Computed values

A surface Al atom (bonded to 5 O; 1.4 Å below the adsorbate-free surface's top heavy atom) beside the adsorbed product of the step O-H* + MoCl5 → O-MoCl4* + HCl on hydroxylated (0001) surface of α-Al₂O₃ with a bridging OH density of 15.3 nm⁻² (θ = 0.73 nm⁻²) was studied in r²SCAN+rVV10 (remark: the product may have lower forms), where its length of the shortest aluminum–oxygen bond equals 1.79 Å and its maximum bond distance r_max(Al–O) equals 1.88 Å.